α-cristobalite SiO2(101) with 4.9 single silanols per nm², etch step (*O)2SiF2 + COF2(g) → (*O)SiF3 + *OCOF (COF2 breaking the Si-O back bond; once the site has reacted with 1 HF), 1.63 nm² cell / transition-state theory on HSE06-D3(BJ)//r2SCAN+rVV10 with a ωB97M-V cluster correction (remark: r2SCAN+rVV10 missed its lab check on barriers) / log10 of the reaction rate per free site in s⁻¹ from the gas phase at 1 Torr and 25 °C -30.0 / log10 of the reaction rate per free site in s⁻¹ from the gas phase at 1 Torr and 250 °C -17.0 / log10 of the reaction rate per free site in s⁻¹ from the gas phase at 1 Torr and 600 °C -9.9 / base-10 logarithm of the first-order rate constant in s⁻¹ for reaction of the adsorbed reactant at 25 °C -24.7 / base-10 logarithm of the first-order rate constant in s⁻¹ for reaction of the adsorbed reactant at 250 °C -9.3 / base-10 logarithm of the first-order rate constant in s⁻¹ for reaction of the adsorbed reactant at 600 °C -1.1